Calculated properties

When orthorhombic TiF2Br2 (space group Cmmm) (ε_biax = -0.8% in the (010) plane) is calculated with optB88-vdW, the energy relative to the unstrained cell is 1.534 meV/atom and the mean in-plane stress, positive in tension is -1.289 GPa.